[rev-vdW-DF2] Ru(10-15) surface reaction cyclo[C(CHC)CCCHCH](ad) → cyclo[CCCCHCH](ad) + CHC(ad) (remark: this method missed its lab check): activation energy from the adsorbed reactant = 1.14 eV
[r²SCAN+rVV10//rev-vdW-DF2] bond scission in SiH₂Cl₂* yielding SiHCl₂* + H* on TiSi₂(111) (Strukturbericht C54, Si-terminated, 8.8 preadsorbed Si* per nm²), slab cell with a surface area of 1.36 nm² (remark: the same calculation in rev-vdW-DF2 missed its lab check on clean surfaces' barriers): activation energy from the adsorbed reactant = 0.90 eV, reverse barrier height, Eb,rev, from products at infinite separation on the surface = 1.61 eV, transition-state energy relative to the gas-phase reactant = 0.54 eV
[optB88-vdW//rev-vdW-DF2] ring opening of adsorbed cyclo[CCCHCHCH] to CHCHCHCC* on Mo(111) (remark: the same calculation in rev-vdW-DF2 missed its lab check): activation energy from the adsorbed reactant = 0.94 eV
[rev-vdW-DF2] Al(CH₃)₂ClI(a) → Al(CH₃)ClI(a) + CH₃(a) at the Al-terminated Al₃Ti(110) surface (remark: this method missed its lab check; further bonds break past the saddle): activation energy from the adsorbed reactant = 1.09 eV
[optB88-vdW//rev-vdW-DF2] the reaction Rh(cod)* → Rh(cyclo[CH2CH2CHCHCH2CHCHCH])* + H* on Rh(111) precovered with 4.0 N per nm², 1.01 nm² cell, cod: 1,5-cyclooctadiene (remark: the same calculation in rev-vdW-DF2 missed its lab check on clean surfaces' barriers; the barrier may be too low, as DFT didn't follow the whole path): activation energy from the adsorbed reactant = 1.18 eV, reverse barrier height, Eb,rev, from products at infinite separation on the surface = 0.56 eV, transition-state energy relative to that on the clean surface, both referenced to the gas phase = -0.18 eV
[r²SCAN+rVV10//rev-vdW-DF2] reaction Ti(HN(CH3)2)(N(CH3)2)(NH)* → Ti(N(CH3)2)(NH)* + HN(CH3)2* on N/Ti-terminated TiN(100) (remark: the same calculation in rev-vdW-DF2 missed its lab check): activation energy from the adsorbed reactant = 0.47 eV
[optB88-vdW//rev-vdW-DF2] PH* → H* + P* on Ir(111) (remark: the same calculation in rev-vdW-DF2 missed its lab check; the saddle is mainly another motion than the bond's breaking): activation energy from the adsorbed reactant = 0.40 eV
[r²SCAN+rVV10//rev-vdW-DF2] surface dissociation step AlCl₄* + * → AlCl₃* + Cl* on Al/Rh-terminated RhAl(110) (remark: the same calculation in rev-vdW-DF2 missed its lab check): activation energy from the adsorbed reactant = 0.55 eV
[r²SCAN+rVV10//rev-vdW-DF2] splitting of adsorbed O₂ into 2 adsorbed oxygen atoms on the silicon-terminated (112) face of tetragonal MoSi₂ already carrying 12.1 oxygen atoms per square nanometer, slab cell with a surface area of 1.24 nm² (remark: the same calculation in rev-vdW-DF2 missed its lab check on clean surfaces' barriers; the surface itself rearranges; it may split as it lands; the layer has a lower arrangement that the search missed; the layer rearranges into a higher form than its reference, and a lower one may exist; may include a further rebuilding of the surface; the path may rise further; only an estimate, as no saddle converged): activation energy from the adsorbed reactant = 0.78 eV
[optB88-vdW//rev-vdW-DF2] cleavage of the Al–CH₃CH(CH₂)CH₃ bond in adsorbed Al(CH₃CH(CH₂)CH₃)I2, yielding AlI₂* + CH₃CH(CH₂)CH₃*, on Al/Sc-terminated Al₃Sc(111) (remark: the same calculation in rev-vdW-DF2 missed its lab check): activation energy from the adsorbed reactant = 1.16 eV, transition-state energy relative to the gas-phase reactant = -1.33 eV
[optB88-vdW//rev-vdW-DF2] the reaction Mo(CO)* → Mo* + CO* on Mo/N-terminated β-Mo2N(001) (remark: the same calculation in rev-vdW-DF2 missed its lab check; an earlier saddle may be higher): activation energy from the adsorbed reactant = 0.44 eV
[rev-vdW-DF2] CH₃NCH₂(a) → CH₃NCH(a) + H(a) on the (110) face of CsCl-prototype RuSi terminated by both Ru and Si (remark: this method missed its lab check): activation energy from the adsorbed reactant = 0.59 eV, transition-state energy relative to the gas-phase reactant = -0.68 eV